{"formula": "TaPb2CGe2", "sg": "I-4m2, tetragonal", "xc": "GAM", "E_f [eV/atom]": 1.28}
{"formula": "Ca3SiF2", "sg": "Cmcm, orthorhombic", "xc": "DFT-PBEsol", "remark": "doubtful", "one-third of the trace of the high-frequency dielectric tensor": 9.865, "zero-frequency electronic refractive index (directional average)": 3.141}
{"formula": "strontium aluminum sulfide (SrAl4S7)", "sg": "C2/c, monoclinic", "xc": "LMBJ", "calculated direct gap E_g,dir [eV]": 3.992}
{"formula": "InAl5As3Bi3", "sg": "P3m1", "xc": "DFT-r2SCAN", "volume per atom [Å³/atom]": 28.3}
{"formula": "francium lithium sulfide (FrLiS)", "sg": "Cmcm, orthorhombic", "xc": "DFT-HSE06", "calculated direct gap E_g,dir [eV]": 2.779}
{"formula": "ZrAgAl2", "sg": "P4/mmm", "xc": "DFT-r2SCAN", "ρ [g cm⁻³]": 5.954, "⟨d_NN⟩ [Å]": 2.897, "cell parameter a [Å]": 4.211, "cell parameter along the c axis [Å]": 3.979, "average nearest-neighbor distance at the 12-coordinate Ag site [Å]": 2.924}
{"formula": "intermetallic Ta2MoIr", "sg": "P4/mmm, tetragonal", "xc": "optB88-vdW", "remark": "doubtful: it includes the strain energy of another functional's geometry", "E_f [eV/atom]": -0.39}
{"formula": "Mn2HfGeN4", "sg": "Cm, monoclinic", "xc": "DFT-r2SCAN", "remark": "not the ground state; doubtful: two programs disagree under PBEsol", "E_f [eV/atom]": -0.41}
{"formula": "hafnium copper silicide (HfCu2Si2)", "sg": "I4/mmm, tetragonal", "xc": "SevenNet-0 (machine-learned potential)", "volume per atom [Å³/atom]": 14.2}
{"formula": "scandium zinc nitride (Sc3ZnN)", "sg": "Pm-3m, cubic", "xc": "DFT (LDA)", "volume per atom [Å³/atom]": 16.0}
{"formula": "intermetallic Rh3Cu2In", "sg": "P4/mmm, tetragonal", "xc": "MS-PBEl", "average DOS within approximately ±0.2 eV of the Fermi level [states/eV per atom]": 0.917, "spin polarisation near the Fermi level [%]": -26.24, "largest atomic spin magnetic moment [μB]": 0.727}
{"formula": "calcium metavanadate", "sg": "C2/m, monoclinic", "xc": "CHGNet 0.3.0 (machine-learned potential)", "volume per atom [Å³/atom]": 16.0}
{"formula": "Ge3C", "sg": "P-3m1, trigonal", "xc": "PET-OMAD-S (machine-learned potential)", "E_f [eV/atom]": 0.52}
{"formula": "TaMoCSe2", "sg": "P3m1, trigonal", "xc": "rVV10", "average DOS within approximately ±0.2 eV of the Fermi level [states/eV per atom]": 0.433, "Voigt–Reuss–Hill shear modulus [GPa]": 40.78, "VRH Young's modulus [GPa]": 102.4, "C11 [GPa]": 211.0, "C12 [GPa]": 60.56, "C13 [GPa]": 26.12}
{"formula": "sodium beryllium arsenide (NaBeAs)", "sg": "P-6m2, hexagonal", "xc": "SCAN", "E_f [eV/atom]": -0.50}
{"formula": "cesium strontium fluoride (Cs2SrF4)", "sg": "I4/mmm, tetragonal", "case": "at 4 GPa", "xc": "DFT-HSE06", "calculated band-gap energy [eV]": 7.97}